{"compound": "MgW4AlC2", "space_group": "P-6m2", "method": "MACE-MPA-0 (machine-learned potential)", "mean atomic volume [Å³/atom]": 13.7}
{"compound": "Pb2MgSSe2", "space_group": "Imm2", "method": "r2SCAN", "mean atomic volume [Å³/atom]": 25.6}
{"compound": "Hg3Ga3S3Te2Se", "space_group": "P31m", "method": "rVV10", "mean atomic volume [Å³/atom]": 26.3}
{"compound": "In7N2P4As", "space_group": "R3m", "system": "-2.25% [11-20] uniaxial strain", "method": "HISS", "mean atomic volume [Å³/atom]": 22.3}